{"formula": "hafnium diselenide", "sg": "P-3m1, No. 164", "case": "(0001) surface, 1T polytype, selenium-terminated on both sides, 18.6 Å slab relaxed in a 1×1 cell, cut across a 3.10 Å interplanar gap", "xc": "r²SCAN+rVV10", "remark": "may be a surface state", "energy to raise an electron from the highest filled state to the vacuum level [eV]": 5.88}